Calculated properties

trigonal Al5InSbAs5 (space group P3m1), pressurized to 4 GPa; r2SCAN; median energy of optical transitions: 4.709 eV
triclinic GaAlCs2C4O12 (space group P-1), +2% strain along the [100] axis, no transverse cell relaxation; r2SCAN; median energy of optical transitions: 13.12 eV; strain energy: 2.194 meV per atom; uniaxial stress σ (positive in tension): 3.020 GPa
alpha-AlAgO2, -1.5% uniaxial strain parallel to [11-20]; PBEsol; median energy of optical transitions: 4.837 eV; strain energy: 2.314 meV per atom; uniaxial stress σ (positive in tension): -4.331 GPa
trigonal YLuN2 (yttrium lutetium nitride) (space group P-3m1), pressurized to 16 GPa; MS1; median energy of optical transitions: 2.831 eV
rhombohedral BiSr2SbO6 (space group R-3), at the lattice parameters of Ca2BiSbO6; HSE06+BSE; median energy of optical transitions: 7.156 eV
cubic GeF4 (space group I-43m), pressurized to 1 GPa; HSE06+BSE; median energy of optical transitions: 13.03 eV
orthorhombic Ga3InAsSb3 (space group Amm2); Hartree-Fock (remark: doubtful); median energy of optical transitions: 9.527 eV
SrLaBiZrO6 (space group R3); PBEsol; median energy of optical transitions: 6.831 eV